Computed values

At the derived from HSE06, and from the study of doping limits (r2SCAN, against HSE06's band edges) level, GaSbO4 (space group Cmmm) shows an energy span from the hole-doping limit to the electron-doping limit of 1.81 eV.

According to derived from HSE06, and from the study of doping limits (r2SCAN+rVV10, against HSE06's band edges), Li2SnS3 (space group C2/c) has an energy span from the hole-doping limit to the electron-doping limit of 1.52 eV.

At the derived from HSE06, and from the study of doping limits (r2SCAN, against HSE06's band edges) level, ordered Mg0.5Zn0.5SiP2 (space group I-4) shows an energy span from the hole-doping limit to the electron-doping limit of 1.66 eV.

According to derived from HSE06, and from the study of doping limits (r2SCAN, against HSE06's band edges), Ca2LaO6Ta (space group Pc) has an energy span from the hole-doping limit to the electron-doping limit of 2.18 eV.

At the derived from HSE06, and from the study of doping limits (r2SCAN, against HSE06's band edges) level, moissanite-6H (CSi) shows an energy span from the hole-doping limit to the electron-doping limit of 5.12 eV.

At the derived from HSE06, and from the study of doping limits (r2SCAN, against HSE06's band edges) level, chalcopyrite As2SiZn (space group I-42d) shows an energy span from the hole-doping limit to the electron-doping limit of 1.71 eV.

According to derived from HSE06, and from the study of doping limits (r2SCAN+rVV10, against HSE06's band edges), CuHg2AlS4 (space group I-4) has an energy span from the hole-doping limit to the electron-doping limit of 0.88 eV.

At the derived from HSE06, and from the study of doping limits (r2SCAN, against HSE06's band edges) level, Zn3BeS4 (space group I-42m) shows an energy span from the hole-doping limit to the electron-doping limit of 3.49 eV.